{"formula": "N diffusion along the coincidence interface of W(001) with TiN(001)", "case": "matched at 8:9 surface cells, rotated by 45°, TiN strained by -0.2% and -0.2%", "xc": "DFT (r2SCAN)", "remark": "this method missed its lab check; an idealized interface", "relative energy of interstitial N, referenced to the most stable N state there [eV]": 0.00}